At the SCAN level, neutral Ca_Sn (8-fold site) in Sn3Mg4Ca in P4/mmm, #123 (32-atom cell, from the pure elements) (remark: doubtful: it includes the strain energy of another functional's geometry) shows a defect formation energy of 3.5 eV.
According to r2SCAN+D3(BJ)-ATM, neutral Ru_P in RuSc6P2 in P31m, #157 (27-atom cell, from the pure elements) has a defect formation energy of 2.5 eV.
According to DFT-PBEsol, neutral V_W (next to 2 Ta and 6 W) in W8Ta in I4/mmm, #139 (27-atom cell, Ta-rich) (remark: doubtful) has a defect formation energy of 3.8 eV.
At the DFT-HSE06 level, neutral S_i in VCsS2O8 in P-3, #147 (36-atom cell, from the pure elements) (remark: doubtful: it includes the strain energy of another functional's geometry) shows a defect formation energy of 2.9 eV.
At the r2SCAN+SOC level, neutral Si_Ge (site 8 of 9) in SnGe9Si2 in Cm, #8 (36-atom cell, from the pure elements) (remark: doubtful: it includes the strain energy of another functional's geometry) shows a defect formation energy of 0.0 eV.
At the DFT (LDA) level, a neutral Cd-on-Zn antisite (site 1 of 5) in MgCdZn5O7 in R3m (42-atom cell, from the pure elements) (remark: doubtful: it includes the strain energy of another functional's geometry) shows a defect formation energy of 1.1 eV.
According to DFT-PBEsol, neutral Cu_Au (next to 1 Au, 1 Cu and 6 Sn) in Sn4CuAu2Co in P3m1, #156 (32-atom cell, from the pure elements) has a defect formation energy of 0.4 eV.
At the DFT-PBEsol level, neutral V_Ti (site 2 of 2) in ordered TiFeRhGa0.5Al0.5 in P-4m2, #115 (32-atom cell, from the pure elements) (remark: doubtful) shows a defect formation energy of 4.5 eV.
According to DFT-HSE06, neutral V_Ti in Mo2Ti2C3 in R-3m, #166 (28-atom cell, from the pure elements) (remark: doubtful: it includes the strain energy of another functional's geometry) has a defect formation energy of 8.0 eV.
At the DFT-r2SCAN level, neutral Tl_Al in AlTl2NaF6 in Fm-3m, #225 (40-atom cell, from the pure elements) shows a defect formation energy of 8.3 eV.
According to DFT-r2SCAN, a neutral Zn-on-Te antisite in Hg2Zn3Se4Te in R3m (40-atom cell, from the pure elements) has a defect formation energy of 3.5 eV.
According to PET-MAD-S 1.6 (machine-learned potential), neutral V_Cd in ordered Cd0.25Hg0.75Te in I-42m, #121 (32-atom cell, from the pure elements) has a defect formation energy of 2.2 eV.
At the rev-vdW-DF2 level, neutral V_Ta (site 4 of 4) in WTa4Te10 in Cm, #8 (45-atom cell, from the pure elements) (remark: doubtful: it includes the strain energy of another functional's geometry) shows a defect formation energy of 2.6 eV.
At the MACE-MPA-0 (machine-learned potential) level, neutral V_Au in AgAu3 in P63/mmc, #194 (24-atom cell, Ag-rich) shows a defect formation energy of 0.6 eV.
At the r2SCAN+rVV10 level, neutral V_Sb (site 3 of 4) in ordered In0.8Al0.2P0.2Sb0.8 in R3m, #160 (30-atom cell, from the pure elements) (remark: doubtful: it includes the strain energy of another functional's geometry) shows a defect formation energy of 2.4 eV.
According to DFT-r2SCAN, neutral N_i in Ni2La3N3P2 in I4/mmm, #139 (50-atom cell, from the pure elements) has a defect formation energy of 0.4 eV.
At the r2SCAN+D3(BJ)-ATM level, a neutral Ti vacancy in TiPt3S8 in P-3m1 (48-atom cell, from the pure elements) shows a defect formation energy of 8.2 eV.
According to DFT-HSE06, a neutral Ge vacancy (next to 5 Ge, 3 Mo and 2 W) in WMoGe4 in Cmmm (36-atom cell, from the pure elements) (remark: doubtful: it includes the strain energy of another functional's geometry) has a defect formation energy of 2.2 eV.
According to DFT-HSE06, neutral V_Sr in AgSrBa2 in R3m, #160 (28-atom cell, from the pure elements) (remark: doubtful: it includes the strain energy of another functional's geometry) has a defect formation energy of 0.7 eV.
At the MACE-MPA-0 (machine-learned potential) level, neutral V_Ni (site 3 of 5) in GaNi14W in P4/mmm, #123 (32-atom cell, from the pure elements) shows a defect formation energy of 1.8 eV.
At the DFT-r2SCAN level, a neutral Zr vacancy (site 1 of 2) in Zr4AsN2S in P-6m2 (32-atom cell, from the pure elements) shows a defect formation energy of 1.9 eV.
According to DFT-r2SCAN, a neutral N vacancy (site 1 of 2) in Zr5C2N3 in I4/mmm (50-atom cell, from the pure elements) has a defect formation energy of 3.6 eV.
According to DFT (LDA), neutral Se_i in Sn2TaS4Se2 in C2/m, #12 (27-atom cell, from the pure elements) (remark: doubtful: it includes the strain energy of another functional's geometry) has a defect formation energy of 0.8 eV.
According to PET-OMAD-S (machine-learned potential), a neutral Rh vacancy in ScRhIn5 in P4/mmm (28-atom cell, from the pure elements) has a defect formation energy of 1.5 eV.
At the DFT-r2SCAN level, neutral V_Ge (site 1 of 4) in GeSiC in P1, #1 (48-atom cell, from the pure elements) shows a defect formation energy of -0.6 eV.
According to DFT-PBEsol, a neutral Rh vacancy in Li2CuRhO4 in P2/m (32-atom cell, from the pure elements) (remark: doubtful: the cell isn't fully relaxed) has a defect formation energy of 2.9 eV.
At the MACE-MPA-0 (machine-learned potential) level, neutral V_Ge in a sheet of CuGeO3 (copper germanate) (30-atom cell, from the pure elements) (remark: not the ground state) shows a defect formation energy of 6.6 eV.
According to DFT-HSE06, neutral Rb_i in Rb2Li4SbBi in Pmm2, #25 (32-atom cell, from the pure elements) (remark: doubtful: it includes the strain energy of another functional's geometry) has a defect formation energy of 1.8 eV.
According to WC, neutral Ga_i in ordered GaP0.25As0.25Sb0.5 in Amm2, #38 (32-atom cell, from the pure elements) (remark: doubtful: it includes the strain energy of another functional's geometry) has a defect formation energy of 1.5 eV.
At the DFT-r2SCAN level, neutral V_Ni in NiCoLa2N in P4/mmm, #123 (30-atom cell, from the pure elements) shows a defect formation energy of 0.0 eV.
At the PET-OMat-S (machine-learned potential) level, neutral V_In in In4Ba9 in P-1, #2 (26-atom cell, In-rich) shows a defect formation energy of 1.2 eV.
At the r2SCAN+SOC level, neutral V_Se (site 5 of 6) in ordered Cd0.875Zn0.125S0.25Se0.75 in Pm, #6 (32-atom cell, from the pure elements) (remark: doubtful: it includes the strain energy of another functional's geometry) shows a defect formation energy of 3.2 eV.